compound, system, method, remark, elastic constant C11 [GPa], elastic constant C12 [GPa], elastic constant C13 [GPa], elastic constant C33 [GPa], elastic constant C44 [GPa]
wurtzite-type AlN with beryllium substituted on 16.7% and tin on 16.7% of the cation sites, "zero external stress, random alloy modelled by one Al32Be8Sn8N48 SQS, no domain walls", HSE06, not checked against measurements, 359, 127, 105, 343, 106